First-principles data

When S on N's site next to Ti on Al's site in wurtzite AlN in P63mc (charge +1, spin 1/2, about Cs symmetry, nucleus: S with 3 Al at 2.21 Å and 1 Ti at 2.36 Å, part of the defect, 2.36 Å from the atom with the most spin) is calculated with HSE (remark: the isotropic part lacks core polarization), the ³³S HFC tensor principal component (smallest in magnitude) is -7.28 MHz, the ³³S HFC tensor principal component (intermediate in magnitude) is -8.19 MHz and the ³³S HFC tensor principal component (largest in magnitude) is -9.65 MHz.

We ran HSE on the S_O-Li_Ga associate in monoclinic Ga2O3 (charge -1, spin 1/2, on the Ga site with 4 O at a mean 1.84 Å and the O site with 3 Ga at a mean 1.91 Å, about Cs symmetry, nucleus: S with 2 Ga at 2.30 Å and 1 Li at 2.37 Å, part of the defect and with the most spin) (remark: this charge is never the stable one; the isotropic part lacks core polarization) and found that its ³³S HFC tensor principal component (smallest in magnitude) is -60.0 MHz, its ³³S HFC tensor principal component (intermediate in magnitude) is -61.4 MHz and its ³³S HFC tensor principal component (largest in magnitude) is 166 MHz.